At the DFT-r2SCAN level, Zr5Si3 on an AlN(000-1) substrate shows an interface energy of 2.13 J/m².
According to DFT-r2SCAN, Cd on an InAlAs2(001) substrate has an interface energy of 0.56 J/m².
At the r2SCAN+rVV10 level, SrO(100) [Fm-3m]/CuGaS2(110) [I-42d] shows a work of separation of 0.80 J/m², a shortest distance across of 1.90 Å and an interface dipole of -3.14 eV.
According to r2SCAN+rVV10, P6/mmm TaB2(10-12) on P-1 In4Sn3O12(01-1) has a shortest distance across of 1.99 Å and an interface dipole of -0.68 eV.